{"formula": "Re2Cr (0001) surface", "sg": "P-3m1, #164", "case": "13.1 Å film", "xc": "PBEsol", "remark": "doubtful: it includes the strain energy of another functional's geometry", "specific surface energy [J/m^2]": 2.64}
{"formula": "rocksalt titanium nitride", "sg": "Fm-3m, #225", "xc": "PBE", "electronic density of states near the Fermi level (within about 0.2 eV) [states/eV per atom]": 0.424, "mean carrier speed at the Fermi energy [10⁵ m/s]": 7.044}
{"formula": "L12-ordered Fe3Pt (111) surface", "case": "4.3 Å film", "xc": "EAM (force field)", "specific surface energy [J/m^2]": 2.10}
{"formula": "Ga2InBAs4", "sg": "Pm, #6", "xc": "PBE", "calculated energy separation between the highest filled and lowest empty states [eV]": 0.000}